Calculated properties

Formula	Space group	Functional	Remark	avg. 1NN shell distance (Si site) [angstrom]
triclinic Si4S7O	P1, No. 1	PBEsol	doubtful: the result may have an error that comes from the set-up or the analysis	2.041